First-principles data

amorphous InGaZnO4 of low density (5.24 g/cm³), Ga atom (bonded to 4 O at 1.82 to 1.88 Å) (the higher in coupling of 2 such), defect-free, quenched sample 3; r²SCAN with semicore states (remark: such values missed their lab check; a learned potential made the glass); ⁷¹Ga quadrupolar coupling constant C_Q 16.7 MHz
(101) surface of α-cristobalite SiO<sub>2</sub> with a single-silanol density of 4.9 nm⁻², O atom (in C9H17N2O3Zr; bonded to 2 O) of the adsorbed product of the step O-Zr(C5H5)(NMe2)2* + O3 → O-Zr(C5H5)(NMe2)(NMeCH2-OOOH)* (earlier: ZrCp(NMe2)3 binds at O-H and loses NMe2 as HNMe2), surface coverage 0.61 nm⁻²; HSE06 ΔSCF on r²SCAN+rVV10 geometries (remark: its lab check passed, but had no case like this; the product may have lower forms; less sure, as electrons probably drifted into a level that the hole pulls down); O 1s XPS peak position on a binding-energy scale zeroed at the adsorbate-free surface's vacuum level and calibrated with one measured line 540.62 eV; binding energy offset of the oxygen 1s photoemission peak from the substrate's own peak 2.66 eV